First-principles data

compound & symmetry & system & theory & E$_{vac}$ − E$_F$ [eV] \\
\hline
Heusler Co2NbAl & Fm-3m & (331) surface & DFT-r2SCAN & 4.40 \\